| formula | symmetry | system | method | remark | result |
|---|---|---|---|---|---|
| Rh3Ge2 | P-3m1 | - | HSE06 | doubtful | D(E) averaged from about 0.4 eV below to about 0.4 eV above E_F 0.243 states/eV per atom |
| α-NbPd3 | - | Si substituting for Pd (Si_Pd) (site 1 of 2), Si doping level: 6.67% | r2SCAN | - | D(E) averaged from about 0.4 eV below to about 0.4 eV above E_F 0.536 states/eV per atom |
| Ag3ZnIn8 | Pm-3m | - | LDA | - | D(E) averaged from about 0.4 eV below to about 0.4 eV above E_F 0.404 states/eV per atom |
| MgGd3O | R-3m | Cd substituting for Mg (Cd_Mg), site fraction 1/6 | PBEsol | - | D(E) averaged from about 0.4 eV below to about 0.4 eV above E_F 1.202 states/eV per atom; spin polarisation of the electronic states near the Fermi level -0.53 %; net magnetic moment of the simulation cell (spin only) 0.115 μB; maximum site-projected spin moment 6.969 μB |
| Ti6CO2 | Pnnm | neutral Ti-site vacancy (V_Ti) (site 1 of 2), 36-atom supercell | HSE12s | - | D(E) averaged from about 0.4 eV below to about 0.4 eV above E_F 0.481 states/eV per atom |
| YNi2Zn | Pmma | - | HSE06 | - | D(E) averaged from about 0.4 eV below to about 0.4 eV above E_F 0.473 states/eV per atom |
| iridium monoboride (010) surface | Pnma | 7.7 Å thick film | LDA | - | D(E) averaged from about 0.4 eV below to about 0.4 eV above E_F 0.306 states/eV per atom |
| Ni5Si2 | Cccm | neutral Ni-site vacancy (V_Ni) (13-fold site), 28-atom supercell | SCAN+rVV10 | - | D(E) averaged from about 0.4 eV below to about 0.4 eV above E_F 0.556 states/eV per atom |
| Cr6AlP | Pm-3 | Cu substituting for Cr (Cu_Cr), site fraction 1/24 | GAM | - | D(E) averaged from about 0.4 eV below to about 0.4 eV above E_F 0.754 states/eV per atom |
| USi3 | Pm-3m | - | r2SCAN | - | D(E) averaged from about 0.4 eV below to about 0.4 eV above E_F 0.743 states/eV per atom |
| La2Cu3AuAs4 | C222 | Mn substituting for Cu (Mn_Cu) (4-fold site), site fraction 1/9 | PBEsol | - | D(E) averaged from about 0.4 eV below to about 0.4 eV above E_F 0.329 states/eV per atom; spin polarisation of the electronic states near the Fermi level -26.00 %; net magnetic moment of the simulation cell (spin only) 3.878 μB; maximum site-projected spin moment 3.382 μB |
| Hf2Cr3Al | R-3m | neutral Al-on-Hf antisite (Al_Hf), 24-atom supercell | AM05 | - | D(E) averaged from about 0.4 eV below to about 0.4 eV above E_F 1.073 states/eV per atom |
| Cu8In3Sn | Cm | neutral In-site vacancy (V_In) (next to 12 Cu, 1 In and 3 Sn), 36-atom supercell | r2SCAN | - | D(E) averaged from about 0.4 eV below to about 0.4 eV above E_F 0.282 states/eV per atom |
| cubic Laves phase GdNi2 | - | Y substituting for Gd (Y_Gd), site fraction 1/8 | r2SCAN | - | D(E) averaged from about 0.4 eV below to about 0.4 eV above E_F 0.605 states/eV per atom; spin polarisation of the electronic states near the Fermi level 16.23 %; net magnetic moment of the simulation cell (spin only) 49.96 μB; maximum site-projected spin moment 6.890 μB |
| Ba2MgGa7 | P-4m2 | La substituting for Ba (La_Ba), La doping level: 25% | PBEsol+D3(BJ) | doubtful | D(E) averaged from about 0.4 eV below to about 0.4 eV above E_F 0.328 states/eV per atom |
| Hf4VC5 | R-3m | neutral Hf vacancy (site 1 of 2), 30-atom cell | MS-PBEl | - | D(E) averaged from about 0.4 eV below to about 0.4 eV above E_F 0.391 states/eV per atom |
| A15 Mo3Ge | Pm-3n | - | GAM | - | D(E) averaged from about 0.4 eV below to about 0.4 eV above E_F 0.522 states/eV per atom |
| Na3HgF6 | R3 | Au substituting for Hg (Au_Hg), site fraction 1/4 | vdW-DF3-opt1 | doubtful: the average over energy may be far from the value at the Fermi level itself, and can even change the other way | D(E) averaged from about 0.4 eV below to about 0.4 eV above E_F 0.506 states/eV per atom |
| Mo3Re2S10 | Cm | neutral Mo-site vacancy (V_Mo) (site 1 of 3), 30-atom supercell | optB86b-vdW | doubtful: the average over energy may be far from the value at the Fermi level itself, and can even change the other way | D(E) averaged from about 0.4 eV below to about 0.4 eV above E_F 0.287 states/eV per atom |
| rubidium copper trifluoride | P4/mbm | neutral Rb interstitial (Rb_i), 30-atom supercell | HSE12s | - | D(E) averaged from about 0.4 eV below to about 0.4 eV above E_F 0.222 states/eV per atom |
| Mo2RhPt | P4/mmm | - | MVS | - | D(E) averaged from about 0.4 eV below to about 0.4 eV above E_F 0.757 states/eV per atom |
| AuZnGe | F-43m | Hg substituting for Au (Hg_Au), site fraction 1/8 | HSE06 | - | D(E) averaged from about 0.4 eV below to about 0.4 eV above E_F 0.244 states/eV per atom |
| Sc3C2Sb | P6_3/mmc | W substituting for Sc (W_Sc) (3-fold site), site fraction 1/18 | r2SCAN | doubtful: the cells may differ in a second way, such as a distortion that only some of them made, so their differences needn't come from the stated change | D(E) averaged from about 0.4 eV below to about 0.4 eV above E_F 0.320 states/eV per atom |
| 1T-tantalum disulphide | P-3m1 | Zn substituting for Ta (Zn_Ta), Zn doping level: 5.56% | HSE12s | doubtful: the cells may differ in a second way, such as a distortion that only some of them made, so their differences needn't come from the stated change | D(E) averaged from about 0.4 eV below to about 0.4 eV above E_F 0.344 states/eV per atom |